According to MN15-L, Zn$_{2}$MoTi$_{2}$Zr [Cmmm] has an electronic DOS in a window of about ±0.2 eV centered on the Fermi energy of 0.822 states/eV per atom.
At the DFT (PBEsol) level, W$_{5}$NbTa$_{2}$ [Fmm2] shows an electronic DOS in a window of about ±0.4 eV centered on the Fermi energy of 0.518 states/eV per atom and an energy per atom referenced to the I4/mmm atomic arrangement of 6.447 meV atom⁻¹.
According to DFT (PBEsol), Zn$_{4}$Lu$_{3}$Si$_{2}$ [P$\bar{6}$2m] has an electronic DOS in a window of about ±0.2 eV centered on the Fermi energy of 0.343 states/eV per atom, a Voigt–Reuss–Hill shear modulus of 71.04 GPa, an E$_{VRH}$ of 171.7 GPa, an elastic stiffness constant C$_{11}$ of 173.8 GPa, an elastic stiffness constant C$_{12}$ of 50.24 GPa and an elastic stiffness constant C$_{13}$ of 64.72 GPa.
At the MACE-MPA-0 (machine-learned potential) level, Ni3AgSn2Sb [Cm] (+1.5% biaxial strain in the (100) plane) shows a strain energy of 2.957 meV atom⁻¹ and a half-trace of the in-plane stress tensor (compression negative) of 1.751 GPa.
According to r2SCAN meta-GGA, Al$_{5}$GaInSb$_{7}$ [R3m] has a formation energy from the elements of -0.25 eV per atom.
According to DFT-LDA, Cd4STe3 [P-43m] has a mean atomic volume of 30.2 Å^3/atom.
At the DFT (PBEsol) level, Y2ZrO2 [I4/mmm] shows a mean atomic volume of 21.2 Å^3/atom.
At the PET-OMat-S (machine-learned potential) level, MnLaGe [P4/nmm] ([001] axis strained uniaxially by -2%) shows a mean atomic volume of 21.8 Å^3/atom.
According to r2SCAN+D3(BJ), C$_{10}$H$_{12}$O$_{8}$ [P$\bar{1}$] (under an applied pressure of 4.5 GPa) has a m$_{e}$* of 3.74 m_e.
At the SevenNet-0 (machine-learned potential) level, BaNa$_{4}$As$_{2}$ [R$\bar{3}$m] (+3% biaxial strain parallel to (10$\bar{1}$0)) shows a mean atomic volume of 29.0 Å^3/atom.
According to r2SCAN meta-GGA, AlIr$_{6}$Zn$_{5}$ [Immm] ([100] axis strained uniaxially by +1%) has a mean atomic volume of 13.6 Å^3/atom.
At the r2SCAN meta-GGA level, FeRuTiHf [P4mm] shows a mean atomic volume of 14.8 Å^3/atom.